DFT results

When the band of the O-H stretch of hydrogen-bonded OH bonded to Si (the higher in wavenumber of 2 such; 2 modes per cell) at the reacting site before the step O-H* + (O)2Hf(C5H5)(NMe2)* → (O)3Hf(C5H5)* + HNMe2 (earlier: HfCp(NMe2)3 binds at O-H and loses NMe2 as HNMe2, then the grafted group loses NMe2 as HNMe2 to another O-H) on a-SiO₂ with 4.1 surface OH sites per nm² (cell covering 1.5 square nanometres) is calculated with r2SCAN+rVV10 (remark: not checked against measurements; one small patch, and a learned potential made the glass), the infrared intensity (per cell, field normal to the surface) is 25 km/mol.